| Formula | Symmetry | Case | Functional | Remark | Result |
|---|---|---|---|---|---|
| amorphous oxide with a metal composition of In:Ga:Zn = 1:1:4 | - | O atom (neighbours Ga at 1.85 Å (which has 4 O), Zn at 1.94 Å (4 O), In at 2.05 Å (2 O); 3.57 Å from the defect) at an O vacancy holding one H (charge 0; as H on metal; the missing O was bonded to 1 In and 2 Zn; nearest metals Zn at 1.8 Å, Zn at 1.9 Å, In at 2.5 Å, Zn at 2.8 Å and In at 3.0 Å) | DFT (r2SCAN) | a learned potential made the glass; this form is never the stable one in HSE06 | s contribution to the local spin moment in the PAW sphere 0.005 electrons; p component of the local spin magnetization in the PAW sphere 0.098 electrons |
| the reaction Si2H6* → 2 SiH3* on Si-terminated NiSi2(111) precovered with 9.5 Cl per nm² | - | 1.15 nm² cell | r²SCAN+rVV10//rev-vdW-DF2 | the same calculation in rev-vdW-DF2 missed its lab check on clean surfaces' barriers; the surface itself rearranges; the layer rearranges into a higher form than its reference, and a lower one may exist; no saddle, and the path may rise further | energy barrier of the proposed pathway from the adsorbed reactant 3.85 eV; peak energy of the proposed pathway relative to the adsorbed products at infinite separation 2.80 eV; maximum energy along the proposed reaction path, relative to the gas-phase reactant 3.60 eV |
| ordered Hf0.5Zr0.5O2 | Pc | Y(Zr) defect, polar orthorhombic phase, Hf and Zr in alternate (001) planes, charge 0, spin 1/2, about C1 symmetry, nucleus: O with 2 Hf at 2.11 to 2.16 Å, 1 Y at 2.38 Å and 1 O at 2.39 Å, with the most spin | DD-PBE0 on HSE06 geometries | a lower, rearranged state exists | isotropic part of the ¹⁷O hyperfine tensor -44.2 MHz; anisotropic ¹⁷O hyperfine coupling constant b (A∥ = a + 2b) -98.2 MHz; CQ(¹⁷O) -10.7 MHz; net spin within the atom's Voronoi cell 0.632 electrons |
| amorphous gallium-zinc oxide (1:5 Ga:Zn) | - | O atom (bonded to 1 Ga and 3 Zn; 3.47 Å from the defect) at interstitial H (charge +1; as a hydroxyl; nearest metals Zn at 2.4 Å, Zn at 2.4 Å, Zn at 2.5 Å, Zn at 2.6 Å and Zn at 2.8 Å) | LAK on r²SCAN geometries | such values missed their lab check; a learned potential made the glass; includes a lasting rearrangement of the glass | C_Q(¹⁷O) 2.65 MHz |
| C | Fd-3m | B on C's site next to Mg on C's site, charge +1, spin 1, about C3v symmetry, nucleus: B with 3 C at 1.53 Å and 1 Mg at 1.87 Å, part of the defect, 3.26 Å from the atom with the most spin | PBEsol on HSE06 geometries | - | a_iso(¹¹B) -3.76 MHz; b(¹¹B) (A∥ = a + 2b) 0.09 MHz; nuclear quadrupole coupling constant of ¹¹B 4.45 MHz; net spin within the atom's Voronoi cell 0.001 electrons |
| MnCl2(10-14) surface | - | top Mn atom (originally bonded to 5 Cl) carrying 2 OH (the surface has 2 Cl fewer), periodic surface cell, 1.58 nm² in area | r²SCAN+rVV10 | - | QTAIM charge of the Mn atom 1.46 e; Q_Bader(ligands, total) -1.46 e; outward atomic displacement of Mn -0.26 angstrom; shortest manganese–surface bond length 2.41 angstrom; number of surface atoms still bonded to the Mn atom 3 |
| elementary step HCOOH* → HCOO* + H* on EtCp-covered Ir(111) (1.9 EtCp nm⁻²) | - | slab area 1.61 × 10⁻¹⁴ cm² per cell | r²SCAN+rVV10//rev-vdW-DF2 | the same calculation in rev-vdW-DF2 missed its lab check on clean surfaces' barriers | forward barrier Ea,fwd, referenced to the adsorbed reactant 0.06 eV; Ea of the reverse step, with the products adsorbed apart as the reference 0.82 eV |
| substitutional Zn on the Ti site 1.0 Å below the Si-terminated C49-TiSi2(021) surface | - | a < c < b, Zn relaxes away from the substitutional site | r²SCAN+rVV10 on rescaled rev-vdW-DF2 geometries | the same calculation in rev-vdW-DF2 missed its lab check on pure metals; the real surface would probably be partly covered by its own adatoms | substitutional energy of Zn at the Ti site (μ_Zn and μ_Ti from the pure solids) 2.42 eV |
| Ag in bcc Mo (lattice diffusion) | - | - | RPBE | the same calculation in r2SCAN missed its lab check | overall diffusion activation energy (migration plus any defect formation) 3.53 eV |
| Cu(111) (clean surface) | - | Cl atom (bonded to W, and to Cu of the surface; one of 2 alike) of intact adsorbed WCl5, coverage 1.14 × 10¹⁴ cm⁻² | RPBE ΔSCF on r²SCAN+rVV10 geometries | its lab check passed, but had no case like this; may be in another magnetic state | binding energy of the Cl 2p3/2 photoemission line (zero at the Fermi level, calibrated using one measured line) 198.18 eV |
| TaC | Fm-3m | freestanding nanowire (growth direction [111], diameter 0.43 nm), 10-atom Ta5C5 repeat unit | RPBE on rescaled r²SCAN geometries | partly reconstructed from the ideal cut; run without spin, though it may be magnetic | Fermi-level DOS per atom 0.320 states/(eV atom) |
| diffusion of the interstitial C along the coincidence interface of IrAl(110) with O-terminated α-quartz SiO2(0001) | - | 10:6 supercell match, relative rotation 0°, with the strain (1.4% and -0.6%) applied to SiO2 | DFT-PBEsol | the same calculation in r2SCAN missed its lab check; an idealized interface | E_seg relative to the same defect in bulk IrAl (negative = bound) -4.61 eV |
| SiHCl3 adsorbed on the mixed cobalt/silicon-terminated (100) face of CoSi already covered with 4.3 PF3 species per square nanometer | - | slab area 1.17 × 10⁻¹⁴ cm² per cell | rev-vdW-DF2 | this method missed its lab check on clean surfaces; an adsorbed state may be short-lived; a pose with a barely broken bond is lower; it may split as it lands; it binds differently on the clean surface | adsorption energy difference from the bare surface (positive if weaker) 0.55 eV |
| beta-Si3N4 | - | (O(N) + V(N)) complex, N sites with 3 Si ligands, mean bond length 1.73 Å, and 3 Si ligands, mean bond length 1.74 Å, net spin moment 1 μB when the charge is -1 and 0 μB when it is -2 | DD-r²SCAN | such values missed their lab check | vertical emission energy for radiative electron capture at charge state -1 1.20 eV; vertical optical transition energy for electron ionization at q = -2 3.09 eV; vertical emission energy for recombination of a valence band hole with the defect in charge state -2 3.86 eV; vertical photoionization energy for hole emission from charge state -1 5.75 eV |
| wurtzite ZnO | - | (In(Zn) + H(i)) complex, total magnetic moment 1 μB for q = +1 and 0 μB for q = 0, metastable configuration at q = +1 | DFT (r2SCAN) | one charge is never the lowest (negative U); the pair isn't bound at some charges | configuration coordinate displacement ΔQ for the +1/0 transition 2.21 amu^½ Å; peak atomic displacement for the +1/0 charge-state pair 0.17 angstrom |
| AlHCl2 adsorbed on the (100) facet of NiAl with Al as the terminating layer | - | - | rev-vdW-DF2 | this method missed its lab check on binding energies | ΔG of adsorption at 200 °C and a pressure of 10 Pa, harmonic adsorbate model -1.29 eV; ΔG of adsorption at 300 °C and a pressure of 10 Pa, harmonic adsorbate model -1.03 eV; ΔG of adsorption at 400 °C and a pressure of 10 Pa, harmonic adsorbate model -0.78 eV |
| As on Ga's site near the interface of Al2O3 on As-terminated GaAs(001) | - | 2.5 Å into the GaAs from interface 2, the lower As-terminated (001) face of GaAs against Al2O3, at a site bonded to 4 As | hybrid DFT (HSE06) | one site in one model; a metastable level; this method missed its lab check | defect transition level (+2/+1) above EV of GaAs 0.12 eV; EC − Et (+2/+1, GaAs) 1.13 eV; thermodynamic transition level ε(+2/+1) relative to the valence band maximum of amorphous Al2O3 3.78 eV; EC − Et (+2/+1, a-Al2O3) 1.66 eV; defect transition level (+1/0) above EV of GaAs 0.12 eV; EC − Et (+1/0, GaAs) 1.13 eV |
| amorphous indium-gallium oxide (1:5 In:Ga) | - | Ga atom (bonded to 4 O at 1.81 to 1.90 Å) (the higher in coupling of 2 such), defect-free, melt-quenched sample 3 | DFT (r2SCAN) | such values missed their lab check; a learned potential made the glass; the sign means little, as η is near 1 | quadrupole interaction constant C_Q of the ⁷¹Ga nucleus -17.1 MHz; electric field gradient asymmetry parameter 0.97 |
| dimerized Ge(100)-(2×1) with one terminal Ge-H bond per dimer atom | - | etch step (*Ge)2(*GeH)Ge• + CHF3(g) → (*Ge)2(*GeH)GeF + CHF2(g) (the dangling bond taking F from CHF3), simulation box with 1.28 nm² in-plane area | transition-state theory on HSE06-D3(BJ)//r²SCAN+rVV10 with a ωB97M-V cluster correction | r2SCAN+rVV10 missed its lab check on barriers; semilocal DFT tends to lower or remove radicals' barriers | log10 of the rate of passage through the TS in s⁻¹ per free site from the gas-phase reactant at 1 Torr and 25 °C -25.5; log10 of the rate of passage through the TS in s⁻¹ per free site from the gas-phase reactant at 1 Torr and 250 °C -13.0; log10 of the rate of passage through the TS in s⁻¹ per free site from the gas-phase reactant at 1 Torr and 600 °C -6.2; log10 of the elementary-step rate constant in s⁻¹ from the adsorbed state at T = 25 °C -17.6; log10 of the elementary-step rate constant in s⁻¹ from the adsorbed state at T = 250 °C -4.4 |
| clean (-111)-oriented monoclinic ZrO2 surface | - | Hf atom (in C4H12HfN2; bonded to 2 N, and to 3 O of the surface) of the adsorbed product of the step Hf(NMe2)3* → Hf(NMe2)2* + NMe2* (earlier: Hf(NMe2)4 dissociates at its bond to NMe2), coverage 0.75 × 10¹⁴ cm⁻² | HSE06 ΔSCF on r²SCAN+rVV10 geometries | its lab check passed, but had no case like this; its calibration, in a metal, may not carry over; the product may have lower forms; less sure for a transition metal in a compound | Hf 4f7/2 binding energy (referenced to the vacuum level of the adsorbate-free surface, calibrated to one measured line) 21.81 eV |
| Hf on Ni's site in amorphous Ni55W45 | - | mean over sites | DFT (r2SCAN) | a learned potential made the glass | Bader effective charge of Hf, positive for electron loss 1.42 e; QTAIM atomic volume of Hf 12.2 Å^3; Hf magmom 0 Bohr magnetons; minimum interatomic distance to Hf 2.43 angstrom |
| ligand-exchange pathway from WO2Cl2 + GeH4 to WH(O)2Cl + GeH3Cl in the gas phase | - | - | transition-state theory with Eckart tunneling on ωB97M-V//ωB97X-D3(BJ) | not checked against measurements | log10 of the high-pressure-limit rate constant (cm³ molecule⁻¹ s⁻¹) at 100 °C -30.3; log10 of the high-pressure-limit rate constant (cm³ molecule⁻¹ s⁻¹) at 200 °C -26.7; log10 of the high-pressure-limit rate constant (cm³ molecule⁻¹ s⁻¹) at 300 °C -24.3; log10 of the high-pressure-limit rate constant (cm³ molecule⁻¹ s⁻¹) at 400 °C -22.6 |
| Si | P6_3/mmc | mode I cleavage on (10-10), hex-diamond (2H) structure | DFT (r2SCAN) | this method missed its lab check; leaves out plastic flow and lattice trapping | Griffith fracture toughness K_Ic (min. over crack front orientations) 0.68 MPa m^0.5; Griffith K_Ic for the toughest crack-front direction 0.70 MPa m^0.5 |
| bixbyite Sc2O3 | - | Ba(Sc) defect, 8a site, CN = 6 (O), d_avg = 2.12 Å | hybrid DFT (HSE06) | the host's gap may be too narrow; not checked against measurements | (+1/-1) defect level above the top of the valence band 1.20 eV; (+1/-1) defect level below the bottom of the conduction band 4.52 eV |